DFT results

1. Ag₅F₈La in I-4m2: r2SCANh+SOC theoretical Eg (direct) 2.371 eV
2. Pb3Zn2Se5 in R3m: MS-PBEl theoretical Eg (direct) 0.924 eV